Aluminum-site lead (PbAl) in orthorhombic In2AlBP4 in Amm2 (1 of 4 replaced) was studied in r2SCAN+SOC (remark: doubtful), where its substitutional energy equals 2.63 eV.
Aluminum-site gallium (GaAl) (site 1 of 2) in rhombohedral InAl2BP4 in R3m (1 of 8 replaced) was studied in OFR2, where its substitutional energy equals 0.43 eV.
Gallium-site germanium (GeGa) in hexagonal Hf4AuGaN2 in P-6m2 (1 of 4 replaced) was studied in GGA-PBEsol, where its substitutional energy equals -0.19 eV.
Within BEEF-vdW, tantalum-site titanium (TiTa) in orthorhombic TaNi5 in Cmmm (1 of 6 replaced) (remark: doubtful: it includes the strain energy of another functional's geometry) is found to have a substitutional energy of -0.41 eV.
Within DFT-LDA, P substituting for Te in Cu3VSe2Te2 in Cmm2 (1 in 8) (remark: doubtful: it includes the strain energy of another functional's geometry) is found to have a substitutional energy of 0.50 eV.
Antimony-site lead (PbSb) in monoclinic BaAgSbSe3 in P21/m (1 of 4 replaced) was studied in r²SCAN, where its substitutional energy equals -0.42 eV.
Gold-site silver (AgAu) in hexagonal BaAuCu in P-6m2 (1 of 8 replaced) was studied in SG4 (remark: doubtful: it includes the strain energy of another functional's geometry), where its substitutional energy equals 0.85 eV.
Within r2SCAN+SOC, Na substituting for Ag in Ba2AgO3 in Immm (1 in 5) (remark: doubtful: it includes the strain energy of another functional's geometry) is found to have a substitutional energy of -1.36 eV.